Simulation summary

| Compound | Space group | Method | Remark | Result | experiment |
|---|---|---|---|---|---|
| K2RbBi | Fm-3m | DFT-r2SCAN | - | calculated density 3.774 g cm⁻³; ⟨dNN⟩ 3.762 angstrom; unit cell dimension a 8.688 angstrom; average distance between Rb and its 8 nearest neighbours 3.762 angstrom; average distance between K and its 8 nearest neighbours 3.762 angstrom | - |
| Ca2Sr2AsPBr2 | I4/mmm, #139 | DFT-PBEsol | - | calculated density 3.884 g cm⁻³; ⟨dNN⟩ 2.991 angstrom; unit cell dimension a 6.086 angstrom; lattice parameter c 12.03 angstrom; average distance between As and its 6 nearest neighbours 3.050 angstrom; average distance between P and its 6 nearest neighbours 3.012 angstrom | - |
| Cd3SeS2 | Imm2 | DFT-r2SCAN | - | calculated density 5.019 g cm⁻³; ⟨dNN⟩ 2.562 angstrom; average distance between Se and its 4 nearest neighbours 2.647 angstrom; average distance between S and its 4 nearest neighbours 2.550 angstrom | - |
| BaSrZr2O6 | I4mm | DFT-PBE | - | calculated density 5.620 g cm⁻³; ⟨dNN⟩ 2.234 angstrom; unit cell dimension a 5.939 angstrom; lattice parameter c 8.434 angstrom; average distance between Zr and its 6 nearest neighbours 2.104 angstrom | - |
| Ga2InAl3As6 | P1, #1 | DFT-PBEsol | - | calculated density 4.572 g cm⁻³; ⟨dNN⟩ 2.469 angstrom; unit cell dimension a 7.040 angstrom; length of lattice vector b 7.040 angstrom; lattice parameter c 7.041 angstrom; average distance between In and its 4 nearest neighbours 2.606 angstrom | - |
| pyrochlore Hf2La2O7 | Fd-3m, #227 | DFT-PBE | - | calculated density 7.807 g cm⁻³; ⟨dNN⟩ 2.170 angstrom; unit cell dimension a 10.83 angstrom; average distance between Hf and its 6 nearest neighbours 2.104 angstrom | density 7.84 g/cm³ (pyrochlore), a = 10.77 Å (pyrochlore) |
| ordered Nb0.75Ta0.25Al2 | Cm, #8 | DFT-PBEsol | - | calculated density 5.881 g cm⁻³; ⟨dNN⟩ 2.692 angstrom; unit cell dimension a 7.837 angstrom; length of lattice vector b 7.844 angstrom; lattice parameter c 6.508 angstrom; cell angle beta (conventional cell) 107.5 deg | - |
| HfZrBr4Cl2 | C2/m, #12 | rev-vdW-DF2 | - | calculated density 4.771 g cm⁻³; ⟨dNN⟩ 2.596 angstrom; unit cell dimension a 6.435 angstrom; length of lattice vector b 11.73 angstrom; lattice parameter c 6.088 angstrom; cell angle beta (conventional cell) 90.67 deg | - |
| Sc3InO6 | R3, #146 | DFT-PBEsol | - | calculated density 4.854 g cm⁻³; ⟨dNN⟩ 2.063 angstrom; unit cell dimension a 5.355 angstrom; lattice parameter c 14.29 angstrom; average distance between Sc and its 6 nearest neighbours 2.121 angstrom | - |
| ZnCdV2O7 | C2 | DFT-PBEsol | - | calculated density 4.566 g cm⁻³; ⟨dNN⟩ 1.786 angstrom; unit cell dimension a 6.769 angstrom; length of lattice vector b 8.719 angstrom; lattice parameter c 4.953 angstrom; cell angle beta (conventional cell) 103.0 deg | - |
| Al4P3N | P-43m, #215 | DFT-PBEsol | - | calculated density 2.568 g cm⁻³; ⟨dNN⟩ 2.121 angstrom; unit cell dimension a 5.179 angstrom; average distance between N and its 4 nearest neighbours 1.991 angstrom; average distance between P and its 4 nearest neighbours 2.339 angstrom | - |
| In3ScSi4O14 | C2, #5 | DFT-PBEsol | - | calculated density 4.594 g cm⁻³; ⟨dNN⟩ 1.722 angstrom; unit cell dimension a 10.28 angstrom; length of lattice vector b 8.619 angstrom; lattice parameter c 6.602 angstrom; cell angle beta (conventional cell) 116.2 deg | - |
| AlInS3 | R32, #155 | DFT-PBEsol | - | calculated density 4.061 g cm⁻³; ⟨dNN⟩ 2.447 angstrom; unit cell dimension a 6.317 angstrom; lattice parameter c 16.89 angstrom; average distance between S and its 2 nearest neighbours 2.435 angstrom | - |
| Fe4Co6Mn5Ni | Fmmm | DFT-PBE | doubtful | calculated density 8.550 g cm⁻³; ⟨dNN⟩ 2.476 angstrom; unit cell dimension a 6.986 angstrom; length of lattice vector b 7.091 angstrom; lattice parameter c 14.28 angstrom; average distance between Ni and its 12 nearest neighbours 2.508 angstrom | - |
| CSi5 | C2/m | DFT-PBE | - | calculated density 2.448 g cm⁻³; ⟨dNN⟩ 2.116 angstrom; unit cell dimension a 15.70 angstrom; length of lattice vector b 3.722 angstrom; lattice parameter c 7.298 angstrom; cell angle beta (conventional cell) 104.0 deg | - |
| Fe3Pt3SbAs2 | P-62m | DFT-PBE | - | calculated density 12.03 g cm⁻³; ⟨dNN⟩ 2.594 angstrom; unit cell dimension a 7.462 angstrom; lattice parameter c 2.932 angstrom; average distance between As and its 11 nearest neighbours 2.751 angstrom; average distance between Sb and its 11 nearest neighbours 2.813 angstrom | - |